Computed values

According to r²SCAN+U, BaMnRuO6 in P312 has a conduction-band density-of-states effective mass of 1.9 m_0, a conduction band effective density of states N_c at 300 K of 6.4e+19 cm⁻³, an energy difference from the first conduction band to the next with the same spin of 2.63 eV, an energy distance to the bottom of the conduction band of opposite spin of 0.61 eV, a hole mass of 1.0 m_0 and a hole DOS mass m_dh of 1.2 m_0. At the r²SCAN + spin-orbit coupling level, C9H8O in P21/c shows a valence-band spin-splitting energy of 0.00 meV, a valence-band linear Rashba/Dresselhaus spin-splitting coefficient of 0.00 eV Å, a conduction-electron spin splitting of 0.00 meV and a spin-splitting coefficient α_CB of 0.00 eV Å. At the r²SCAN level, K2YbP4O12 in I-4 shows a heat of formation of -2.57 eV/atom. According to r²SCAN+U, LaMn3Ga4O12 in Im-3 has an elastic stiffness C11 of 352 GPa, an elastic stiffness C12 of 142 GPa and an elastic stiffness C44 of 112 GPa.